Computed values

LC-ωPBE-D3(BJ)/SMD//B3LYP-D4 predicts that the breaking of the Si-N bond in a cluster model of SiCN, SiF3-NHSi(CH3)3, on reaction with HF2⁻ in the aqueous phase (1 M etchant, 3 more waters treated explicitly, associative channel) (remark: this method missed its lab check; the change with temperature is unreliable; ωB97M-V's Si-N barriers are far below those from measured etch rates) has a per-bond log10 TST rate (rate in s⁻¹) for 1 M etchant at T = 80 °C of 6.0.

LDA gives tetragonal (P42/nmc) ZrO2 with Ge on 6.25% of the cation sites and Ti on 6.25% of the cation sites (stress-free, one quasi-random Zr28Ge2Ti2O64 cell) (remark: not checked against measurements) a min(apc, bpc, cpc) of 5.000 angstrom, an intermediate edge length of the pseudocubic cell of 5.022 angstrom and a long-axis lattice parameter of the pseudocubic cell of 5.105 angstrom.